First-principles data

formula  space group  system  theory  result
Ba3Te2S  Immm  -  r2SCAN+rVV10  splitting of the top two valence bands 0.00 eV
Ca4RhAu2  R-3m  -  r2SCAN  PDOS(E_F) of calcium 3d orbitals per eV per atom of Ca 0.28; PDOS(E_F) of rhodium 4d orbitals per eV per atom of Rh 0.19; PDOS(E_F) of gold 5d orbitals per eV per atom of Au 0.035
Y6IrSb2  P-62m  193Ir Mössbauer spectrum  r2SCAN+rVV10  isomer shift at Ir nuclei with respect to a metallic Ir absorber 2.13 mm/s
AlCrAsO6  P-31c  -  r2SCAN+U  saturation magnetisation μ_0M_s 0.28 T; spin polarization P at the Fermi energy 100 %
Ti4TaFe  C2/m  -  r2SCAN  Ta-site V_zz -8.73 ×10²¹ V/m²; quadrupole asymmetry parameter for tantalum 0.22; Ta quadrupolar coupling magnitude 669 MHz; position of the highest-frequency peak in the tantalum NQR spectrum 143 MHz; Fe-site V_zz 2.51 ×10²¹ V/m²; quadrupole asymmetry parameter for iron 0.06
Li4SrCaSi2O8  Pbcm  -  r2SCAN  hole effective mass along the c axis 2.8 m0; hole effective mass along the b axis 3.8 m0; m*_h,a 6.0 m0
Ta3Rh  Pm-3n  -  r2SCAN  C11 477 GPa; C12 118 GPa; C44 88.9 GPa
CsRuH2Cl8  C2/m  -  r2SCAN+rVV10 shifted to the HSE06 gap  long-wavelength refractive index 2.11; optical permittivity ε_opt 4.45; n(589 nm) 2.36; Δn (long-wavelength limit) 0.072; Δn(589 nm) 1.083; direct absorption onset at α = 1 μm⁻¹ 1.77 eV
Mn3TiSb2(PO4)6  P1  -  r2SCAN+U  saturation magnetisation μ_0M_s 0.075 T
Na2CuCl4  C2/m  -  r2SCAN+U  mean atomic volume 23.8 Å^3/atom
ScRuRhIn  Pmmm  -  r2SCAN  mean imaginary dielectric constant ε₂ due to interband transitions at wavelengths of 800 to 2500 nm 22
C13H8CuN7S  P21/m  -  r2SCAN+rVV10 shifted to the HSE06 gap  calculated energy difference ΔE (absorption onset minus band gap) 0.08 eV; direct absorption onset at α = 10 μm⁻¹ 1.63 eV; direct absorption coefficient at 589 nm 16 per μm; ideal solar cell efficiency η (thickness L = 0.5 μm, direct absorption) 31.1 %
Cd3Te2S  P3m1  -  r2SCAN+rVV10  rate of change of the band gap with pressure 15.6 meV/GPa; calculated ∂E_g/∂(ln V) -0.73 eV; calculated dE_g^dir/d ln V -0.73 eV; B 47.0 GPa
Cu6ZnGa2  C2/m  -  r2SCAN  Zn-site V_zz -1.15 ×10²¹ V/m²; quadrupole asymmetry parameter for zinc 0.58; Zn quadrupolar coupling magnitude 3.39 MHz; position of the highest-frequency peak in the zinc NQR spectrum 0.963 MHz; Ga-site V_zz -0.23 ×10²¹ V/m²; quadrupole asymmetry parameter for gallium 0.08
HfIrPt2  P4/mmm  -  r2SCAN  ε″ (interband, 0.5 eV) 14; ε″ (interband, 0.75 eV) 22; ε″ (interband, 1 eV) 26; ε″ (interband, 1.25 eV) 26; ε″ (interband, 1.5 eV) 22; ε″ (interband, 2 eV) 22
BaMoCl6  R-3  -  r2SCAN+U+rVV10  average Bader charge of Ba 1.67 e; average Bader charge of Mo 2.02 e; average Bader charge of Cl -0.61 e
Ta6AlSi  Pm-3  -  r2SCAN  calculated electronic band gap E_g with SOC included 0.00 eV
Sc2Mn2Sn2C  C2/m  -  r2SCAN  Sc 3d orbital occupancy per atom 1.9; centre of gravity of the occupied Sc 3d states with respect to the Fermi energy -2.32 eV; Mn 3d orbital occupancy per atom 5.7; centre of gravity of the occupied Mn 3d states with respect to the Fermi energy -2.98 eV; Sn 5s orbital occupancy per atom 1.5; centre of gravity of the occupied Sn 5s states with respect to the Fermi energy -7.63 eV
Sr5O(AsO4)3  P63/m  -  r2SCAN shifted to the HSE06 gap  direct absorption onset at α = 1 μm⁻¹ 3.71 eV; calculated energy difference ΔE (absorption onset minus band gap) 0.14 eV; direct absorption onset at α = 10 μm⁻¹ 7.41 eV; direct absorption coefficient at 589 nm 0.00 per μm; ideal solar cell efficiency η (thickness L = 0.5 μm, direct absorption) 0.5 %
Sr2PtGa4Ge3  P-4m2  -  r2SCAN  maximum ρλ over the transport axes 97.0 ×10⁻¹⁶ Ω m²
Pd3Se4  Fd-3m  -  r2SCAN  Se-site V_zz 3.06 ×10²¹ V/m²; quadrupole asymmetry parameter for selenium 0.00
AgNpTiO6  P-31c  -  r2SCAN  splitting of the top two valence bands 0.00 eV
Ca2As3  P2/c  -  r2SCAN shifted to the HSE06 gap  calculated energy difference ΔE (absorption onset minus band gap) 0.41 eV; direct absorption onset at α = 10 μm⁻¹ 1.44 eV; direct absorption coefficient at 589 nm 33 per μm; ideal solar cell efficiency η (thickness L = 0.5 μm, direct absorption) 15.9 %
ScNiRhGa  F-43m  -  r2SCAN  saturation magnetisation μ_0M_s 0.13 T; spin polarization P at the Fermi energy -15 %